First-principles data

1. trigonal RhBaO6I (space group P312), P = 5 GPa: r2SCAN meta-GGA (remark: doubtful: two programs disagree under PBEsol) atomic volume 14.6 Å³/atom
2. monoclinic Sn6Ag2AuPd (space group P2): DFT (PBEsol) atomic volume 22.6 Å³/atom
3. tetragonal MoHfN2 (space group P4/mmm): optB88-vdW atomic volume 11.1 Å³/atom
4. orthorhombic ordered TaSi0.5Ge0.5 (space group Pmc2_1): r2SCAN meta-GGA atomic volume 15.9 Å³/atom
5. PbBr4 (space group C2/c), at 8 GPa: r2SCAN+D3(BJ) atomic volume 26.3 Å³/atom
6. cubic TaAlPb2O6 (space group Fm-3m): HSE06 hybrid DFT atomic volume 12.0 Å³/atom
7. tetragonal Ni2PdWGe2 (space group P4mm): r2SCAN meta-GGA atomic volume 13.6 Å³/atom
8. rhombohedral Mo2Zr2WC5 (space group R3m): PET-OMAD-S (machine-learned potential) atomic volume 11.1 Å³/atom
9. MnCo (space group Pm-3m): DFT (PBEsol) atomic volume 11.1 Å³/atom
10. monoclinic VCsAs2O7 (space group C2): DFT (PBEsol) atomic volume 18.7 Å³/atom
11. orthorhombic Ni5Co4Cu3 (space group Pmm2): SevenNet-0 (machine-learned potential) atomic volume 11.2 Å³/atom
12. Cd2GeSe4 (space group Fmm2): DFT (PBEsol) (remark: doubtful: it relaxed to a cell whose proportions differ from the given one's by over 8%) atomic volume 27.7 Å³/atom
13. cubic TaPtF6 (space group Fm-3m): DFT-LDA atomic volume 18.8 Å³/atom
14. orthorhombic GaInSSe (space group Pmn2_1): DFT-LDA (remark: doubtful: it relaxed to a cell whose proportions differ from the given one's by over 8%) atomic volume 22.0 Å³/atom
15. tetragonal Al3Mn2Ir (space group P4/mmm): DFT (PBEsol) atomic volume 12.7 Å³/atom
16. tetragonal Mo8V (space group I4/mmm), (001)-plane biaxial strain: +1.6%: DFT (PBEsol) atomic volume 15.4 Å³/atom